Calculated properties

Formula & Symmetry & Method & Result \\
\hline
Ti3BTe & P2_1/m, #11 & r2SCAN & intensity reflection coefficient at 450 nm 48 %; intensity reflection coefficient at 550 nm 49 %; intensity reflection coefficient at 633 nm 51 %; intensity reflection coefficient at 650 nm 51 % \\
Zn8Au2Zr & Immm, #71 & r2SCAN & average volume per atom 16.1 Å³/atom \\
ZnC4N2S4O8F12 (Zn(TFSI)2) & P2_1/c, #14 & r2SCAN+rVV10 & n(Zn 3d) per atom summed over filled states 10; zinc 3d band centre (filled states only, valence band top at zero) -3.87 eV; n(C 2p) per atom summed over filled states 1.5; carbon 2p band centre (filled states only, valence band top at zero) -7.81 eV; n(N 2p) per atom summed over filled states 4.0; nitrogen 2p band centre (filled states only, valence band top at zero) -2.22 eV \\
MnAg2F8 & C2/m, #12 & r2SCAN+U & electron effective mass along [001] 4.4 m_0; electron effective mass along b 17 m_0 \\
CsLi2ErI6 & R-3 & r2SCAN+rVV10 & VB1–VB2 splitting 0.00 eV \\
Ta2CTe2 & R-3m & r2SCAN+rVV10 & dNN(Ta–C) 2.26 Å; dNN(Ta–Te) 2.81 Å \\
Rb8IBr4Cl3 & R-3m, #166 & r2SCAN+rVV10 & dNN(Rb–Br) 3.32 Å; dNN(Rb–Cl) 3.35 Å; dNN(Rb–I) 3.48 Å \\
AlZnRh2 & P4/mmm, #123 & r2SCAN & average volume per atom 13.2 Å³/atom \\
KCrSn2Br8 & P-1 & r2SCAN+U+rVV10 shifted to the HSE06 gap & refractive index in the long-wavelength limit 2.13; clamped-ion dielectric permittivity ε(∞) 4.52; real refractive index (589 nm) 2.26; long-wavelength birefringence 0.093; optical birefringence at 589 nm 0.121; E_onset (direct absorption, α = 1/μm) 2.59 eV \\
Bi4KF13 & I-4, #82 & r2SCAN & heat of formation -2.69 eV per atom \\
Ba2RhIrSn4 & Amm2 & r2SCAN & elastic modulus c11 104 GPa; elastic modulus c12 66.8 GPa; elastic modulus c13 38.6 GPa; elastic modulus c22 124 GPa; elastic modulus c23 36.6 GPa; elastic modulus c33 74.4 GPa \\
PtNi4 & Imma, #74 & r2SCAN & average Bader charge of Ni 0.17 e; average Bader charge of Pt -0.67 e \\